{"formula": "gaseous Ru(O2CH)3", "case": "name: tris(formato)ruthenium", "xc": "ωB97M-V without VV10//ωB97X-D3(BJ)", "remark": "not checked against measurements", "mean static electronic polarizability volume α′ [Å³]": 12.8}
{"formula": "gaseous In(SH)3", "case": "name: tris(sulfanyl)indium", "xc": "ωB97M-V without VV10//ωB97X-D3(BJ)", "remark": "not checked against measurements", "mean static electronic polarizability volume α′ [Å³]": 15.6}
{"formula": "gaseous ReO3F", "case": "name: fluorotrioxorhenium", "xc": "ωB97M-V without VV10//ωB97X-D3(BJ)", "remark": "not checked against measurements", "mean static electronic polarizability volume α′ [Å³]": 6.66}
{"formula": "gaseous HfS", "case": "name: hafnium monosulfide", "xc": "ωB97M-V without VV10//ωB97X-D3(BJ)", "remark": "not checked against measurements", "mean static electronic polarizability volume α′ [Å³]": 14.9}
{"formula": "gaseous ZnMe(OtBu)", "case": "name: (tert-butoxo)(methyl)zinc", "xc": "ωB97M-V without VV10//ωB97X-D3(BJ)", "remark": "not checked against measurements", "mean static electronic polarizability volume α′ [Å³]": 13.8}
{"formula": "gaseous Ru(Me-amd)", "case": "name: (N,N'-dimethylacetamidinato)ruthenium", "xc": "ωB97M-V without VV10//ωB97X-D3(BJ)", "remark": "not checked against measurements; a ground state's spin is unsure", "mean static electronic polarizability volume α′ [Å³]": 16.6}
{"formula": "gaseous MoOCl2", "case": "name: dichlorooxomolybdenum", "xc": "ωB97M-V without VV10//ωB97X-D3(BJ)", "remark": "not checked against measurements", "mean static electronic polarizability volume α′ [Å³]": 10.3}
{"formula": "gaseous MoOCl(NEtMe)", "case": "name: chloro(ethylmethylamido)oxomolybdenum", "xc": "ωB97M-V without VV10//ωB97X-D3(BJ)", "remark": "not checked against measurements; a ground state's spin is unsure", "mean static electronic polarizability volume α′ [Å³]": 15.8}
{"formula": "gaseous S2F10", "case": "name: disulfur decafluoride", "xc": "ωB97M-V without VV10//ωB97X-D3(BJ)", "remark": "not checked against measurements", "mean static electronic polarizability volume α′ [Å³]": 8.90}
{"formula": "gaseous Mn(OH)2", "case": "name: dihydroxomanganese", "xc": "ωB97M-V without VV10//ωB97X-D3(BJ)", "remark": "not checked against measurements", "mean static electronic polarizability volume α′ [Å³]": 5.52}
{"formula": "gaseous ZnCl(NSi2H6)", "case": "name: chloro(disilylamido)zinc", "xc": "ωB97M-V without VV10//ωB97X-D3(BJ)", "remark": "not checked against measurements", "mean static electronic polarizability volume α′ [Å³]": 14.3}
{"formula": "gaseous AsH2(SiH3)", "case": "name: (silyl)arsine", "xc": "ωB97M-V without VV10//ωB97X-D3(BJ)", "remark": "not checked against measurements", "mean static electronic polarizability volume α′ [Å³]": 9.63}
{"formula": "gaseous PdH2", "case": "name: palladium dihydride", "xc": "ωB97M-V without VV10//ωB97X-D3(BJ)", "remark": "not checked against measurements; a species has a lower, rearranged form", "mean static electronic polarizability volume α′ [Å³]": 5.67}
{"formula": "gaseous SiHMe2Cl", "case": "name: chlorodimethylsilane", "xc": "ωB97M-V without VV10//ωB97X-D3(BJ)", "remark": "not checked against measurements", "mean static electronic polarizability volume α′ [Å³]": 9.82}
{"formula": "gaseous W(O)Me2", "case": "name: dimethyloxotungsten", "xc": "ωB97M-V without VV10//ωB97X-D3(BJ)", "remark": "not checked against measurements; a ground state's spin is unsure", "mean static electronic polarizability volume α′ [Å³]": 10.7}
{"formula": "gaseous CFI3", "case": "name: fluorotriiodomethane", "xc": "ωB97M-V without VV10//ωB97X-D3(BJ)", "remark": "not checked against measurements", "mean static electronic polarizability volume α′ [Å³]": 17.3}
{"formula": "gaseous SnMe3(NSi2H6)", "case": "name: (disilylamido)trimethyltin", "xc": "ωB97M-V without VV10//ωB97X-D3(BJ)", "remark": "not checked against measurements", "mean static electronic polarizability volume α′ [Å³]": 20.2}
{"formula": "gaseous WO(NH2)2", "case": "name: diamidooxotungsten", "xc": "ωB97M-V without VV10//ωB97X-D3(BJ)", "remark": "not checked against measurements", "mean static electronic polarizability volume α′ [Å³]": 10.1}
{"formula": "gaseous SnMe(OH)2", "case": "name: dihydroxo(methyl)tin", "xc": "ωB97M-V without VV10//ωB97X-D3(BJ)", "remark": "not checked against measurements", "mean static electronic polarizability volume α′ [Å³]": 9.82}
{"formula": "gaseous GaMe(PH3)", "case": "name: methyl(phosphine)gallium", "xc": "ωB97M-V without VV10//ωB97X-D3(BJ)", "remark": "not checked against measurements", "mean static electronic polarizability volume α′ [Å³]": 13.1}
{"formula": "gaseous SnF2Br", "case": "name: bromodifluorotin", "xc": "ωB97M-V without VV10//ωB97X-D3(BJ)", "remark": "not checked against measurements", "mean static electronic polarizability volume α′ [Å³]": 9.10}
{"formula": "gaseous InCl(NH2)2", "case": "name: diamidochloroindium", "xc": "ωB97M-V without VV10//ωB97X-D3(BJ)", "remark": "not checked against measurements", "mean static electronic polarizability volume α′ [Å³]": 10.1}
{"formula": "gaseous GaF", "case": "name: gallium monofluoride", "xc": "ωB97M-V without VV10//ωB97X-D3(BJ)", "remark": "not checked against measurements", "mean static electronic polarizability volume α′ [Å³]": 4.79}
{"formula": "gaseous MoO2EtCl", "case": "name: chloro(ethyl)dioxomolybdenum", "xc": "ωB97M-V without VV10//ωB97X-D3(BJ)", "remark": "not checked against measurements", "mean static electronic polarizability volume α′ [Å³]": 12.5}